## BiPd₄Pt, (010) thin film, about 8 Å thick (on the ordered crystal's own axes), with Zn for the outermost Pd
r²SCAN results
DOS near E_F (about ±0.2 eV): 0.419 states/eV per atom

## tetragonal In₃MgBa [I4̄m2]
vdW-DF-C09 results
DOS near E_F (about ±0.2 eV): 0.334 states/eV per atom

## orthorhombic Pt₂Mg₅Ba [Immm], (010) slab, 8.2 Å film
r²SCAN results
remark: doubtful
DOS near E_F (about ±0.2 eV): 0.479 states/eV per atom

## tetragonal MoTi₂Ge₂ [P4/mbm], (101) slab, 12.3 Å film
r²SCAN results
DOS near E_F (about ±0.2 eV): 0.588 states/eV per atom

## tetragonal AuMgBa [P4/nmm], (101) slab, 11.9 Å film
r²SCAN+SOC results
DOS near E_F (about ±0.2 eV): 0.732 states/eV per atom

## monoclinic Sc₆PAs₅ [C2/m], (010) slab, 5.7 Å film
SG4 results
DOS near E_F (about ±0.2 eV): 0.514 states/eV per atom

## tetragonal Sn₂Ir₂Ba [P4/nmm], (100) slab, 9.1 Å film
TASK results
DOS near E_F (about ±0.2 eV): 0.509 states/eV per atom

## ZrNi2Cu [I4/mmm], (100) surface, 5.7 Å film
HSE06 results
DOS near E_F (about ±0.2 eV): 0.698 states/eV per atom